{"compound": "TiHf2NbSi4", "space_group": "Pmmm", "method": "r²SCAN", "average DOS within approximately ±0.2 eV of the Fermi level [states/eV per atom]": 0.482}
{"compound": "tetragonal tungsten boride W₂B", "space_group": "#140", "method": "GGA-PBE", "average DOS within approximately ±0.2 eV of the Fermi level [states/eV per atom]": 0.581}
{"compound": "tetragonal AuSbS₂", "space_group": "#99", "system": "+2.4% [110] uniaxial strain, lateral dimensions fixed", "method": "LDA", "average DOS within approximately ±0.2 eV of the Fermi level [states/eV per atom]": 0.234, "average Fermi velocity [10⁵ m/s]": 10.36}
{"compound": "trigonal tantalum tin platinum sulfide TaSnPtS₆", "space_group": "#156", "system": "at a pressure of 2 GPa", "method": "vdW-DF-cx", "average DOS within approximately ±0.2 eV of the Fermi level [states/eV per atom]": 0.233}
{"compound": "tetragonal ZnSbPO", "space_group": "#129", "system": "at a pressure of 3 GPa", "method": "r²SCAN", "average DOS within approximately ±0.2 eV of the Fermi level [states/eV per atom]": 0.057}
{"compound": "ZrTa2N3", "space_group": "P-3m1", "method": "GGA-PBEsol", "average DOS within approximately ±0.2 eV of the Fermi level [states/eV per atom]": 0.362}
{"compound": "monoclinic RuNi₃Ge₃Si", "space_group": "#6", "system": "+2.4% biaxial strain in (001), no Poisson relaxation", "method": "GGA-PBE", "average DOS within approximately ±0.2 eV of the Fermi level [states/eV per atom]": 0.350, "strain energy [meV/atom]": 16.24, "average in-plane normal stress (+ tensile, − compressive) [GPa]": 7.506}
{"compound": "hexagonal HfZr intermetallic", "space_group": "#187", "method": "LDA", "average DOS within approximately ±0.2 eV of the Fermi level [states/eV per atom]": 0.907, "average Fermi velocity [10⁵ m/s]": 3.035}